Calculations on the 12 non-hydroxyl O atoms (those within 4 Å of the defect) at interstitial H (charge -1; as a hydroxyl; nearest metals Ga at 2.5 Å, In at 2.6 Å, In at 2.8 Å, In at 2.8 Å and In at 3.1 Å) in low-density amorphous structure of InGaZnO4 at 5.24 grams per cubic centimetre with DFT (r2SCAN) (remark: not checked against measurements; a learned potential made the glass; metals trap two of the electrons, and in HSE06 such forms are almost never as stable as charge +1; without the cell's charged background, about 0.2 eV higher per unit of positive charge) yield an average defect-induced change in the initial-state O 1s binding energy of the same atoms of -0.01 eV.